Calculated properties

crystal  space group  case  method  distance from Ca to O (the 5th to 6th nearest O) [Å]  stretching force constant between Ca and O (the 5th to 6th nearest O) [eV/Å²]
beta-Ga2O3  C2/m  Ca on Ga's site, octahedral Ga site, charge -1  DFT-HSE06  2.30  3.3